PBEsol gives the tantalum niobium molybdenum carbide TaNbMo2C3 (space group R3m, rhombohedral) a mean density of states in a window of roughly ±0.2 eV centred on E_F of 0.461 states/eV per atom, a polycrystalline shear modulus in the Voigt-Reuss-Hill approximation of 137.7 GPa, a polycrystalline Young's modulus (Hill) of 356.8 GPa, an elastic tensor component C11 of 503.7 GPa, an elastic tensor component C12 of 149.4 GPa and an elastic tensor component C13 of 207.3 GPa.

r²SCAN-L gives InAsO2 (space group R-3m, rhombohedral) a mean density of states in a window of roughly ±0.2 eV centred on E_F of 0.152 states/eV per atom and an average Fermi velocity of 10.31 10⁵ m/s.

r²SCAN+SOC predicts that intermetallic SrMgGa4 (space group P6/mmm, hexagonal) has a mean density of states in a window of roughly ±0.2 eV centred on E_F of 0.420 states/eV per atom.

LDA gives W3Hg (space group Pm-3n) a mean density of states in a window of roughly ±0.2 eV centred on E_F of 0.400 states/eV per atom.

HSE06 gives NiAs-type aluminum arsenide (+2.4% biaxial strain parallel to (0001), zero out-of-plane strain) a mean density of states in a window of roughly ±0.2 eV centred on E_F of 0.136 states/eV per atom, an energy relative to the unstrained structure of 13.20 meV atom⁻¹ and a mean in-plane stress (negative in compression) of 4.757 GPa.

r²SCAN+D4 predicts that Ba2N2H (space group C2/c, monoclinic) has a mean density of states in a window of roughly ±0.2 eV centred on E_F of 0.393 states/eV per atom.

PBEsol gives intermetallic LaAu2Pb2 (space group I4/mmm, tetragonal) a mean density of states in a window of roughly ±0.2 eV centred on E_F of 0.356 states/eV per atom.

AM05 predicts that intermetallic ScTiRuFe (space group F-43m, cubic) (with the lattice vectors of ScZrRuFe) has a mean density of states in a window of roughly ±0.2 eV centred on E_F of 0.894 states/eV per atom, an average Fermi velocity of 3.420 10⁵ m/s, a spin polarization near the Fermi level of -52.57 % and a largest local magnetic moment (spin contribution) of 0.640 Bohr magnetons.